formula; symmetry; case; functional; net spin magnetic moment per cell [μB]; maximum spin magnetic moment on a single atom [μB]
MgZnSn3O8; Cm, No. 8; point defect V_{Sn}^{0} (site 1 of 2), periodic cell with 26 atoms; WC; 4; 0.702